Simulation summary

Within r2SCAN with HSE06 band edges, Ca on Ti's site in anatase TiO2 [I41/amd] (in the growth that favours it most) (remark: further charges may be stable) is found to have a formation energy at the VBM for charge state +2 of 2.97 eV and a formation energy at the VBM for charge state -2 of 6.85 eV.
Li<sub>Ca</sub> in orthorhombic calcium zirconium trioxide (in the growth environment that most promotes this defect) was studied in r2SCAN with HSE06 band edges, where its formation energy at the VBM for charge state +1 equals 0.98 eV, its formation energy at the VBM for charge state 0 equals 1.93 eV and its formation energy at the VBM for charge state -1 equals 2.88 eV.
Cu<sub>K</sub> in monoclinic KCu<sub>4</sub>AsS<sub>4</sub> [P2<sub>1</sub>, monoclinic] (in the growth environment that most promotes this defect) was studied in r2SCAN with HSE06 band edges (remark: further charges may be stable), where its formation energy at the VBM for charge state 0 equals 0.95 eV, its formation energy at the VBM for charge state -1 equals 2.75 eV and its formation energy at the VBM for charge state -2 equals 4.36 eV.
Cl<sub>S</sub> in orthorhombic silver tetrathioarsenate (Ag<sub>3</sub>AsS<sub>4</sub>) [Pmn2<sub>1</sub>, orthorhombic] (4b lattice site, (x, y, z) = (0.23, 0.66, 0.58), growth limit where this defect forms most easily) was studied in r2SCAN with HSE06 band edges, where its formation energy at the VBM for charge state +1 equals 0.15 eV, its formation energy at the VBM for charge state 0 equals 0.96 eV and its formation energy at the VBM for charge state -1 equals 1.83 eV.
Sn<sub>In</sub> in orthorhombic indium aluminum nitride In<sub>2</sub>AlN<sub>3</sub> [Cmc2<sub>1</sub>, orthorhombic] (chemical potentials set by the host's decomposition products) was studied in r2SCAN with HSE06 band edges, where its formation energy at the VBM for charge state +1 equals -1.68 eV and its formation energy at the VBM for charge state 0 equals 0.36 eV.
V<sub>F</sub> in tetragonal silver bismuth fluoride AgBi<sub>4</sub>F<sub>13</sub> [I-4, tetragonal] (8g site at (0.07, 0.36, 0.89), under growth conditions most favorable to the defect) was studied in r2SCAN with HSE06 band edges (remark: further charges may be stable), where its formation energy at the VBM for charge state +1 equals -1.37 eV, its formation energy at the VBM for charge state 0 equals 2.76 eV and its formation energy at the VBM for charge state -1 equals 6.20 eV.
Within r2SCAN with HSE06 band edges, Mg<sub>Na</sub> in monoclinic Na<sub>4</sub>MgTeO<sub>6</sub> [C2, monoclinic] (2b lattice site, (x, y, z) = (0, 0.16, 0.5), growth limit where this defect forms most easily) (remark: further charges may be stable) is found to have a formation energy at the VBM for charge state +1 of -2.77 eV and a formation energy at the VBM for charge state -1 of 5.85 eV.
Within r2SCAN with HSE06 band edges, Mg<sub>Al</sub> in rhombohedral zinc aluminum oxide ZnAl<sub>10</sub>O<sub>16</sub> [R3m, rhombohedral] (under growth conditions most conducive to the defect, on the 3a site at (0, 0, 0.62)) (remark: further charges may be stable) is found to have a formation energy at the VBM for charge state 0 of 0.91 eV and a formation energy at the VBM for charge state -1 of 2.20 eV.
Sb<sub>Sn</sub> in orthorhombic SrCaSn intermetallic [Pnma, orthorhombic] (in the growth environment that most promotes this defect) was studied in r2SCAN with HSE06 band edges, where its formation energy at the VBM for charge state +1 equals -0.43 eV and its formation energy at the VBM for charge state 0 equals 0.23 eV.
Within r2SCAN+rVV10 with HSE06 band edges, V<sub>Te</sub> in orthorhombic Y<sub>2</sub>TeSe<sub>2</sub> [Immm, orthorhombic] (in the growth environment that most promotes this defect) (remark: further charges may be stable) is found to have a formation energy at the VBM for charge state +2 of -0.59 eV, a formation energy at the VBM for charge state +1 of 0.89 eV and a formation energy at the VBM for charge state 0 of 2.98 eV.
Within r2SCAN with HSE06 band edges, V<sub>Y</sub> in monoclinic lutetium yttrium oxide LuY<sub>3</sub>O<sub>6</sub> [C2, monoclinic] (growth environment most conducive to this defect, lattice site 4c (0.0, 0.28, 0.25)) is found to have a formation energy at the VBM for charge state +2 of 4.67 eV, a formation energy at the VBM for charge state +1 of 5.54 eV, a formation energy at the VBM for charge state 0 of 6.64 eV, a formation energy at the VBM for charge state -2 of 9.13 eV and a formation energy at the VBM for charge state -3 of 11.06 eV.
Ga<sub>Al</sub> in tetragonal gallium aluminum antimonide Ga<sub>2</sub>AlSb<sub>3</sub> [I-4m2, tetragonal] (in the growth environment that most promotes this defect) was studied in r2SCAN+rVV10 with HSE06 band edges, where its formation energy at the VBM for charge state 0 equals -0.03 eV and its formation energy at the VBM for charge state -1 equals 1.82 eV.
Interstitial Te in ScSbTe3 [Pnma] (in the growth that favours it most) was studied in r2SCAN+rVV10 with HSE06 band edges (remark: further charges may be stable), where its formation energy at the VBM for charge state 0 equals 1.91 eV, its formation energy at the VBM for charge state -1 equals 2.80 eV and its formation energy at the VBM for charge state -2 equals 3.52 eV.
Within r2SCAN with HSE06 band edges, Si<sub>i</sub> in tetragonal Hf<sub>3</sub>SiO<sub>8</sub> [I-42m, tetragonal] (in the growth environment that most promotes this defect) is found to have a formation energy at the VBM for charge state -2 of 16.23 eV, a formation energy at the VBM for charge state -3 of 22.32 eV and a formation energy at the VBM for charge state -4 of 28.87 eV.
Within r2SCAN+rVV10 with HSE06 band edges, V<sub>H</sub> in monoclinic NH<sub>4</sub>Y(C<sub>2</sub>O<sub>4</sub>)(SO<sub>4</sub>)·H<sub>2</sub>O [P2<sub>1</sub>/c, monoclinic] (Wyckoff 4e, x = 0.03, y = 0.59, z = 0.26, equilibrated with the competing phases the compound would decompose into) is found to have a formation energy at the VBM for charge state +1 of 0.73 eV, a formation energy at the VBM for charge state 0 of 2.27 eV and a formation energy at the VBM for charge state -1 of 4.82 eV.
C on O's site in Cd2B2O5 [P-1] (site 2i at 0.27 0.7 0.06, in the growth that favours it most) was studied in r2SCAN with HSE06 band edges, where its formation energy at the VBM for charge state +2 equals 2.07 eV, its formation energy at the VBM for charge state +1 equals 3.22 eV, its formation energy at the VBM for charge state 0 equals 5.05 eV, its formation energy at the VBM for charge state -1 equals 7.74 eV and its formation energy at the VBM for charge state -2 equals 11.82 eV.